compound & system & theory & remark & elastic constant C44 [GPa] & elastic constant C55 [GPa] & elastic constant C66 [GPa] \\
\hline
polar Pca2₁ phase of ZrO2 with 6.25 cat.% Ba and 12.5 cat.% Ta & fully relaxed (zero stress), one Zr26Ta4Ba2O64 SQS realization, single ferroelectric domain, Voigt axes 1 ∥ long lattice vector and 3 ∥ P counted from fluorite & DFT-HSE06 & not checked against measurements & 80 & 57 & 95 \\